First-principles data

compound  space group  case  experimental value  theory  electron affinity [eV]
tetragonal O2Zr  -  (100) surface plane, 9.1 Å thick  O2Zr (phase not stated): electron affinity 2.5 eV  revPBE  2.02
brucite-type H2NiO2  -  freestanding sheet, 4-layer slab  -  r²SCAN+rVV10  0.88
strontiofluorite (F2Sr)  -  (111) surface plane, 6.8 Å thick  -  HSE06@PBE  1.21
Al2GaN3  -  slab model of the (010) surface, parent-cubic {110} orientation, with a thickness of about 14 Å  -  PBE  3.26
Bi3SbTe6  -  freestanding sheet  -  HSE06@PBE  4.28
Bi2Sb2Se3Te3  C2/m  sheet, 2 layers  -  PBE+D4  4.63
SnO2  P3221  (0001) surface, 10.4 Å film  SnO2 (P42/mnm): electron affinity 4.5 eV  PBE  5.49
ordered Ga0.5Al0.5N  P3m1  (11-20) surface plane, 7.9 Å thick  -  PBEsol  3.60
InGaPAs  -  (11-20) film, about 8 Å thick (on the ordered crystal's own axes), with Sb for the outermost As  -  HSE06@PBE  3.47
AlInO3  R3m  (11-20) surface plane, 6.6 Å thick  -  HSEsol  4.57
ordered Si0.5Sn0.5  Imm2  (100) surface plane, film thickness: 8.4 Å, termination: H  -  vdW-DF-cx  3.55
B2O3  R-3c  freestanding sheet, 3-layer slab  -  LDA  2.90